Calculated properties

With r2SCAN meta-GGA, we obtain for the neutral Vac_{Y} defect (next to 2 Cu and 5 Pd) in orthorhombic Y4Pd3Cu [Pmm2] (32-atom simulation cell, with respect to the elemental phases) (remark: doubtful) an energy of formation of 3.13 eV.
With rVV10, we obtain for the neutral Pt_{Sn} defect in trigonal Sn2PtSe6 [P-31m] (27-atom simulation cell, with respect to the elemental phases) an energy of formation of 0.05 eV.
Calculations on a neutral B interstitial in Ca2Pt3AuGe4 [P-4m2] (30-atom cell, from the pure elements) with r2SCAN meta-GGA yield an energy of formation of 2.27 eV.
Calculations on the neutral Se_{Hg} defect in tetragonal Hg2Zn3S4Se [I-4m2] (30-atom simulation cell, with respect to the elemental phases) with optB88-vdW (remark: doubtful: it includes the strain energy of another functional's geometry) yield an energy of formation of 2.39 eV.